Simulation summary

Hf₃Tc₃ZnGe₂ [P6̄2m, No. 189] by r²SCAN => formation energy -0.54 eV per atom